Calculations on a C-on-B substitution in hexagonal boron nitride (at the measured lattice, charge 0, spin 1/2, about C3v symmetry, nucleus: B with 3 N at 1.44 to 1.45 Å, 2.49 Å from the atom with the most spin, mean of 6 alike) with r2SCAN on HSE06 geometries (remark: in a test radical the isotropic part was over 25% off the all-electron value) yield an isotropic component of the boron-11 hyperfine interaction of 3.63 MHz and a ¹¹B anisotropic hyperfine constant b (A∥ = a + 2b) of 1.82 MHz.
With r2SCAN on HSE06 geometries, we obtain for a B-on-Si substitution adjacent to a C-on-O substitution in low quartz (silicon(IV) oxide) (charge 0, spin 1/2, about C1 symmetry, nucleus: B with 2 O at 1.35 to 1.36 Å and 1 C at 1.55 Å, part of the defect, 1.55 Å from the atom with the most spin) (remark: in a test radical the isotropic part was over 25% off the all-electron value) an isotropic component of the boron-11 hyperfine interaction of -37.3 MHz and a ¹¹B anisotropic hyperfine constant b (A∥ = a + 2b) of 1.80 MHz.
With DD-PBE0 on HSE06 geometries, we obtain for substitutional Au adjacent to substitutional B in elemental silicon (charge 0, spin 1, about C1 symmetry, nucleus: B with 3 Si at 2.05 to 2.06 Å and 1 Au at 2.27 Å, part of the defect and with the most spin) (remark: the ground state is unsure) an isotropic component of the boron-11 hyperfine interaction of 9.15 MHz, a ¹¹B anisotropic hyperfine constant b (A∥ = a + 2b) of 7.94 MHz, an e²qQ/h for ¹¹B of 0.89 MHz and a spin density integrated over the atom's Voronoi cell of 0.294 electrons.
Calculations on interstitial B in 4H-SiC (P63mc) (4H polytype, charge +2, spin 1/2, about C3v symmetry, nucleus: B with 3 C at 1.66 to 1.67 Å and 3 Si at 2.15 Å, part of the defect and with the most spin) with DD-PBE0 on HSE06 geometries yield an isotropic component of the boron-11 hyperfine interaction of 237 MHz, a ¹¹B anisotropic hyperfine constant b (A∥ = a + 2b) of 27.9 MHz, an e²qQ/h for ¹¹B of -0.41 MHz and a spin density integrated over the atom's Voronoi cell of 0.415 electrons.